Calculated properties

| compound | space group | functional | result |
|---|---|---|---|
| CdInAsTe | R3m | r2SCAN+rVV10 | density 5.72 g/cc; formation energy with respect to competing phases 41 meV per atom; cohesive energy of the solid 2.77 eV atom⁻¹ |
| CuNb<sub>3</sub>O<sub>8</sub> | #14 | PBEsol | density 5.71 g/cc; formation energy with respect to competing phases 25 meV per atom |